compound	space group	case	theory	remark	solution energy of Cu relative to bulk Cu and bulk Ta [eV]
TaC	Fm-3m	substitutional Cu on the Ta site	DFT (r2SCAN)	not checked against measurements	3.92